First-principles data

crystal & symmetry & method & heat of formation [eV per atom] \\
\hline
CrCoB3 & #63 & r²SCAN & -0.3 \\
Ti7MnFe16Si8 & Fm-3m & r²SCAN & -0.5 \\